DFT results

compound  space group  case  method  remark  result
Ir1 Rh3  Pm$\bar{3}$m, no. 221  (111)-oriented surface, 10.9 Å film  HSE06  doubtful: it includes the strain energy of another functional's geometry  surface energy per unit area 2.39 J m⁻²
BaPbHfZrO6  F-43m  -  HSE06  -  average volume per atom 14.4 Å³ per atom
Al5 Ga1 La2  Amm2, no. 38  (010)-oriented surface, 16.5 Å film  rev-vdW-DF2  -  work function φ 3.60 eV
V8Ru  I4/mmm  (110) surface, 6.3 Å film  r2SCAN+SOC  -  calculated VBM–CBM gap 0.00 eV
Cd1 Se1 Te4 Zn4  Cm, no. 8  neutral tellurium vacancy ($\mathrm{V_{Te}}$) (site 2 of 4), 30-atom cell, from the pure elements  PBEsol  -  energy of formation 1.70 eV
Cl6 Li2 Os1  R$\bar{3}$, no. 148  -  rVV10  -  compression modulus 22 GPa
Nb3W4  R-3m  -  WC  -  DOS within ~0.2 eV of E$_F$ 0.539 states/eV per atom
As1 Rh1 Sr1  P2$_1$3, no. 198  (001)-oriented surface, 9.7 Å film  PBEsol  -  work function φ 3.48 eV
Br1 Po1 Sb1  P3m1, no. 156  two-dimensional crystal, 4 layers  TASK  -  calculated VBM–CBM gap 0.00 eV
Ca3 Li1 O6 Sb1  R$\bar{3}$c, no. 167  tin-on-antimony substitution ($\mathrm{Sn_{Sb}}$), 1 in 4  r2SCAN  -  calculated widest band gap in the vicinity of the Fermi level 4.417 eV; calculated gap between the highest occupied and lowest unoccupied levels 0.000 eV
tantalum hemicarbide (Ta$_2$C)  P$\bar{3}$1m, no. 162  (10$\bar{1}$1)-oriented surface, 10.1 Å film  HSE06  -  work function φ 3.16 eV
Cu1 Si1 Y1  P4/nmm, no. 129  neutral silicon vacancy ($\mathrm{V_{Si}}$), 24-atom cell, from the pure elements  HSE06  doubtful: it includes the strain energy of another functional's geometry  energy of formation 2.96 eV
Cs2AuCdO  P21/m  -  PBEsol  -  DOS within ~0.2 eV of E$_F$ 0.204 states/eV per atom; G$_H$ 4.16 GPa; VRH-averaged elastic modulus E 11.52 GPa; ν (Hill average) 0.385; longitudinal sound speed in the polycrystalline material 1.851 km s⁻¹; polycrystalline transverse sound velocity 0.800 km s⁻¹
Ag2 Al1  Cm, no. 8  (010)-oriented surface, 5.8 Å film  LDA  -  work function φ 4.35 eV
Mn2Rh9Cu  P4/mmm  -  r2SCAN  -  a-axis lattice constant 3.785 Å; cell length c 11.39 Å
SrRuSn3  I4mm  (100) surface, 4.8 Å film  r2SCAN  -  work function φ 3.88 eV
Ga5 In2 P7  Cm, no. 8  cadmium-on-indium substitution ($\mathrm{Cd_{In}}$) (site 2 of 2), 1 in 4  PBEsol  doubtful: it relaxed to a cell whose proportions differ from the given one's by over 8%  ΔE$_{sub}$ 0.83 eV
Ta3NbV  C2/m  (010) surface, 9.1 Å film  HSE06  doubtful: it includes the strain energy of another functional's geometry  surface energy per unit area 2.46 J m⁻²
As1 Ga1 Na1  C2/m, no. 12  (001)-oriented surface, 7.1 Å film  r2SCAN  -  valence band maximum below the vacuum level 3.19 eV
In3 La3 Pt2  P$\bar{6}$2m, no. 189  calcium-on-lanthanum substitution ($\mathrm{Ca_{La}}$), 1 in 9  SCAN+rVV10  doubtful: it includes the strain energy of another functional's geometry  ΔE$_{sub}$ 0.61 eV
Ag1 In4 Mg5  P4/mmm, no. 123  -  r2SCAN+SOC  -  average volume per atom 21.8 Å³ per atom
AuCu4Mg3Zn  Fmm2  -  HSE06  -  calculated VBM–CBM gap 0.00 eV
Ag3 Al1 Au4  P4/mmm, no. 123  (110)-oriented surface, 10.5 Å film  HSE06  -  work function φ 4.50 eV
Mo2 S3 Se1  Pmc2$_1$, no. 26  neutral selenium on the sulfur site ($\mathrm{Se_{S}}$) (site 2 of 3), 24-atom cell, from the pure elements  HSE06+D3(BJ)  doubtful: it includes the strain energy of another functional's geometry  energy of formation 0.41 eV